We ran r2SCAN meta-GGA on an O atom (bonded to 3 In and 1 Ga; 2.51 Å from the defect) at interstitial H (charge -1; as a hydroxyl; nearest metals Ga at 2.4 Å, Ga at 2.4 Å, In at 3.0 Å, In at 3.0 Å and Zn at 3.3 Å) in non-crystalline In–Ga–Zn oxide with [In]:[Ga]:[Zn] = 3:1:1 (remark: such values missed their lab check; a learned potential made the glass; metals trap two of the electrons, and in HSE06 such forms are almost never as stable as charge +1; includes a lasting rearrangement of the glass) and found that its quadrupole coupling C_Q of ¹⁷O is -2.74 MHz and its field-gradient asymmetry η is 0.86. When an O atom (neighbours Ga at 1.84 Å (which has 4 O), Zn at 1.91 Å (4 O), Zn at 1.91 Å (4 O); 3.47 Å from the defect) at an O vacancy with one H 4.1 Å away (charge -1; as H on metal; the missing O was bonded to 2 Ga and 1 Zn; the metals nearest to the vacant site are In at 2.0 Å, In at 2.1 Å, In at 2.4 Å, Ga at 2.8 Å and Ga at 3.5 Å) in amorphous InGaZnO4 is calculated with r2SCAN meta-GGA (remark: not checked against measurements; a learned potential made the glass; it may ionize in a larger cell; metals trap two of the electrons, and in HSE06 such forms are almost never as stable as charge +1; without the cell's charged background, about 0.2 eV higher per unit of positive charge; with the core hole its sign may differ), the initial-state O 1s binding-energy shift (relative to its element's mean in the defect-free film) is -0.49 eV and the initial-state O 1s binding-energy shift (relative to the same atom without the defect) is -0.95 eV. When C at the Σ9 (114)[1-10] symmetric tilt grain boundary in fcc Ir (interstitial, 0.8 solute atoms per nm²) is calculated with r2SCAN + Landauer transport (remark: this method missed its lab check on pure metals' clean boundaries; a lower structure may exist; may not be converged), the specific resistance added to the clean boundary's is 0.032 fΩ m², the specific resistance is 0.582 fΩ m², the mean electron reflection probability is 54.3 % and the Landauer conductance per area is 0.9330 ×10¹⁵ S/m². We ran r2SCAN+rVV10 on a neutral Be atom on Al's site in clean AlN(11-20) surface (1.07 nm² surface cell) (remark: includes a rearrangement of the surface; its k-points omit Γ, so the gap may be too wide) and found that its computed gap of the thin slab with its surface states (with Be in the top atomic layer) is 0.58 eV and its computed gap of the thin slab with its surface states (with Be in the second atomic layer) is 0.72 eV. When an O atom (bonded to 2 Ga and 2 Zn; 3.27 Å from the defect) at an O vacancy with one H 3.9 Å away (charge -1; as H on metal; the missing O was bonded to 2 Ga and 1 Zn; the metals nearest to the vacant site are Zn at 1.2 Å, Ga at 1.8 Å, Ga at 2.2 Å, Zn at 3.1 Å and Zn at 3.6 Å) in amorphous In-Ga-Zn oxide (In:Ga:Zn = 1:3:2) is calculated with LAK on r2SCAN geometries (remark: such values missed their lab check; a learned potential made the glass; metals trap two of the electrons, and in HSE06 such forms are almost never as stable as charge +1; includes a lasting rearrangement of the glass), the quadrupole coupling C_Q of ¹⁷O is 2.12 MHz. When an O atom (of a hydroxyl; neighbours Ga at 1.89 Å (which has 4 O), In at 2.33 Å (6 O), In at 2.35 Å (6 O); H at 1.003 Å; 1.0 Å from the defect) at interstitial H (charge +1; as a hydroxyl; nearest metals Ga at 2.3 Å, In at 2.4 Å, Ga at 2.6 Å, In at 3.0 Å and In at 3.4 Å) in amorphous indium gallium oxide with an atomic In:Ga ratio of 2:1 is calculated with r2SCAN meta-GGA (remark: such values missed their lab check; a learned potential made the glass; the sign means little, as η is near 1), the quadrupole coupling C_Q of ¹⁷O is -4.54 MHz and the field-gradient asymmetry η is 0.91. When one impact of a neutral 50 eV Ar atom on bare MgO(100) slab (incident along the normal, aimed at a point 0.1 Å from the highest Mg atom, on a line that passes 0.10 Å from Mg at the top and 0.09 Å from O 2.1 Å below the top, slab at 0 K, at the moment of the greatest force on the projectile) is calculated with PBEsol on r2SCAN geometries (remark: not checked against measurements; one trajectory, not a mean), the potential energy (relative to the slab at rest and the projectile far away) is 20.87 eV. When the Cu_Mo + B_i defect complex in molybdenum (Mo) in Im-3m, #229 (separated by 2.05 Å, 2 host atoms adjacent to both, 4 Mo around B, 108-site supercell) is calculated with r2SCAN meta-GGA, the change in the relaxation volume on pairing is 0.0 Å³, the largest displacement of a host atom is 0.39 Å, the Bader charge of Cu is -0.26 e, the shortest Cu-Mo distance is 2.70 Å, the displacement of Cu off the lattice site is 0.06 Å and the Bader charge of B is -0.82 e. When a free-standing (001) film of 6 cation layers cut from antipolar orthorhombic (Pbca) HfO2 (indexed on a 10.0 × 5.2 × 5.0 Å cell, bare, doped with 2 N for O and 1 O vacancy per 52 Å² cell, dopants in the middle layers) is calculated with one-shot HSE06 on r2SCAN+rVV10 orbitals and geometries (remark: not checked against measurements; the k-mesh can miss a band edge), the ionisation energy (face with the higher vacuum level) is 7.66 eV, the ionisation energy (face with the lower vacuum level) is 5.35 eV, the electron affinity (face with the higher vacuum level) is 4.22 eV, the electron affinity (face with the lower vacuum level) is 1.91 eV and the computed band gap (counting any surface states) is 3.4 eV. When the reaction Ti(OiPr)4 → Ti(OiPr)3* + OiPr* (dissociative adsorption) on bare wurtzite ZnO(10-10) (1.34 nm² cell) is calculated with r2SCAN+rVV10, the length of the new Ti-O bond in the product is 1.78 Å and the length of the new O-Zn bond in the product is 2.00 Å. We ran harmonic transition-state theory on rev-vdW-DF2 on BH3* + Cl* → BH2* + HCl* on Rh(211) (5.6 Cl/nm² precoverage) (1.07 nm² surface supercell) (remark: this method missed its lab check on clean surfaces' barriers; the layer rearranges into a higher form than its reference, and a lower one may exist) and found that its log10 of the forward rate constant in s⁻¹ (200 °C, per site at unit coverages) is 5.4, its log10 of the forward rate constant in s⁻¹ (300 °C, per site at unit coverages) is 6.9, its log10 of the forward rate constant in s⁻¹ (400 °C, per site at unit coverages) is 7.9 and its log10 of the backward rate constant in s⁻¹ (300 °C, per site at unit coverages) is 7.4. We ran r2SCAN meta-GGA on a Zn_Ga-N_O pair in monoclinic gallium oxide (charge +3, at a 4-fold site of Ga and a 3-fold site of O, C1 but nearly Cs symmetry, atom: the defect's N, with 2 O as neighbours) and found that its bond angle O-N-O is 106 degrees. When vanadium (V, which isn't a vacancy) on Al's site in wurtzite AlN in P63mc (charge 0, spin 1, about C3v symmetry, nucleus: N with 3 Al at 1.88 Å and 1 V at 2.01 Å, 2.01 Å from the atom with the most spin) is calculated with DD-PBE0 on HSE06 geometries, the isotropic ¹⁴N hyperfine coupling a is -2.88 MHz, the axial ¹⁴N hyperfine coupling b (A∥ = a + 2b) is -0.44 MHz, the quadrupole coupling eQVzz/h of ¹⁴N is 0.00 MHz and the net spin on the atom (in its Voronoi cell) is 0.026 electrons. When the surface reaction SiH2Cl2* → SiHCl2* + H* on silicon-terminated CoSi2(111) precovered with 1.3 iPr-amd/nm² (1.49 nm² cell, iPr-amd: N,N'-diisopropylacetamidinate) is calculated with harmonic transition-state theory on RPBE//rev-vdW-DF2 (remark: the reactant is unbound in this method, so this means little), the log10 of the forward rate constant in s⁻¹ (200 °C) is -4.8, the log10 of the forward rate constant in s⁻¹ (300 °C) is -1.9 and the log10 of the forward rate constant in s⁻¹ (400 °C) is 0.2. We ran harmonic transition-state theory on r2SCAN+rVV10//rev-vdW-DF2 on the reaction N2H4* → 2 NH2* on Ru(0001) precovered with 5.9 C2H5 per nm² (1.02 nm² cell) (remark: the same calculation in rev-vdW-DF2 missed its lab check on clean surfaces' barriers) and found that its log10 of the forward rate constant in s⁻¹ (200 °C) is 9.4, its log10 of the forward rate constant in s⁻¹ (300 °C) is 10.1, its log10 of the forward rate constant in s⁻¹ (400 °C) is 10.6 and its log10 of the backward rate constant in s⁻¹ (300 °C, per site at unit coverages) is -4.0. We ran transition-state theory on rev-vdW-DF2//r2SCAN+rVV10 on the reaction N-H* + InCl3 → N-InCl2* + HCl (first ligand exchange) on β-Si3N4(0001) with respective NH2 and NH surface densities of 6.0 and 6.0 nm⁻² (1.50 nm² surface cell) (remark: r2SCAN+rVV10 missed its lab check on barriers; the products lie above the transition state) and found that its log10 of the rate constant of crossing the barrier in s⁻¹ (from the adsorbed state, 100 °C) is 2.4, its log10 of the rate constant of crossing the barrier in s⁻¹ (from the adsorbed state, 200 °C) is 4.4, its log10 of the rate constant of crossing the barrier in s⁻¹ (from the adsorbed state, 300 °C) is 5.7 and its log10 of the rate constant of crossing the barrier in s⁻¹ (from the adsorbed state, 400 °C) is 6.6. We ran r2SCAN + harmonic transition-state theory on a threefold-coordinated Ge with a dangling bond, bonded to two Ge and one Si, near the interface of SiO2 on strain-relaxed Si0.25Ge0.75(001) (0.5 Å into the Si0.25Ge0.75 from interface 2, total charge 0, reaction: Ge• + HF → Ge-F + H) (remark: one path at one site in one model; a route with other bond changes is lower; only H's modes are counted; no tunnelling; not checked against measurements) and found that its kinetic isotope effect on the forward rate, hydrogen over deuterium (at 125 °C) is 8.0, its kinetic isotope effect on the forward rate, hydrogen over deuterium (at 400 °C) is 3.3, its kinetic isotope effect on the reverse rate, hydrogen over deuterium (at 125 °C) is 1.4 and its kinetic isotope effect on the reverse rate, hydrogen over deuterium (at 400 °C) is 1.4. We ran HSE06 ΔSCF on a Si atom (bonded to 4 C at 1.79 to 1.90 Å; bonded to the added C; 5.8 Å into the 4H-SiC from the interface at the Si face (0001) of 4H-SiC) at interstitial C (charge 0; spin moment 2 μB; 6.8 Å into the 4H-SiC from the interface at the Si face (0001) of 4H-SiC) in a stack of SiO2/4H-SiC (polar faces) (remark: atoms' shifts narrowly missed their lab check; one small model of the interface; the mean of any spin-split line; the frozen core made Si's shifts 12% too large in test molecules) and found that its core-level Si 2p binding-energy shift (relative to the same atom without the defect) is -0.25 eV. When an In atom (bonded to 6 O; 2.78 Å from the defect) at an O vacancy holding one H (charge -1; as H on metal; the missing O was bonded to 1 In and 3 Zn; nearest metals In at 1.5 Å, Zn at 1.8 Å, Zn at 1.9 Å, Zn at 2.2 Å and In at 3.3 Å) in amorphous indium zinc oxide with an atomic In:Zn ratio of 1:3 is calculated with LAK on r2SCAN geometries (remark: such values missed their lab check, which had only other elements; a learned potential made the glass; it may ionize in a larger cell; metals trap two of the electrons, and in HSE06 such forms are almost never as stable as charge +1), the quadrupole coupling C_Q of ¹¹⁵In is 68 MHz. When SiCl4(a) → SiCl3(a) + Cl(a) on Si-terminated t-WSi2(112) predosed to a coverage of 12.1 O atoms/nm² (1.24 nm² surface supercell) is calculated with rev-vdW-DF2 (remark: this method missed its lab check on clean surfaces' barriers; the barrier may be too high, as the path starts above the reactants' lowest state; the surface itself rearranges; the layer rearranges into a higher form than its reference, and a lower one may exist; may include a further rebuilding of the surface; the barrier may be too low, as DFT didn't follow the whole path), the energy of the transition state relative to the gas-phase reactant is 1.61 eV. When the reaction Al(Me-amd)I* → Al(Me-amd)* + I* on Al-terminated NiAl(100) (Me-amd: N,N'-dimethylacetamidinate) is calculated with optB88-vdW//rev-vdW-DF2 (remark: the same calculation in rev-vdW-DF2 missed its lab check), the activation barrier from the adsorbed reactant is 0.51 eV. When gaseous MoO2Cl(OMe) (name: chloro(methoxo)dioxomolybdenum) is calculated with binary-encounter-Bethe (BEB) theory on G0W0 levels//ωB97X-D3(BJ) (remark: not checked against measurements), the total electron-impact ionization cross section at 12 eV is 0.0376 Å², the total electron-impact ionization cross section at 15 eV is 1.28 Å², the total electron-impact ionization cross section at 20 eV is 4.41 Å², the total electron-impact ionization cross section at 30 eV is 9.10 Å², the total electron-impact ionization cross section at 50 eV is 13.4 Å² and the total electron-impact ionization cross section at 70 eV is 14.7 Å². When a surface O atom (bonded to Si, and to Ru of the adsorbate; 0.2 Å below the adsorbate-free surface's top heavy atom) beside the adsorbed product of the step O-Ru(C5H5)* + H2O → O-Ru(OH)* + CpH (earlier: RuCp2 binds at O-H and loses Cp as CpH) on α-cristobalite SiO2(101) slab with single (Q3) silanols at a coverage of 4.9 nm⁻² (adsorbate coverage of 0.61 per nm²) is calculated with r2SCAN+rVV10 (remark: another spin state is lower; the product may have lower forms), the bond length O-Si is 1.60 Å and the bond length O-Ru (to the adsorbate) is 2.00 Å. When GaN(10-10) whose top Ga and N atoms carry one NH2 and one H respectively, after Cl has displaced 1.0 NH2 per nm² (surface unit cell of 0.99 nm²) is calculated with HSE06//r2SCAN+rVV10, the shift of the vacuum level from the unmodified surface (against the potential deep in the slab) is 0.42 eV.